{"formula": "interstitial H defect near the a-SiO2/β-Ga2O3 interface with (-201) orientation", "case": "1.5 Å into the amorphous SiO2 from interface 2, bonded to 1 O at charge +1, bonded to 1 Ga at charge -1", "xc": "HISS", "remark": "one site in one model; shallow levels aren't counted", "stable charge with the Fermi level at the VBM of β-Ga2O3 [e]": 1, "stable charge with the Fermi level at the CBM of β-Ga2O3 [e]": -1}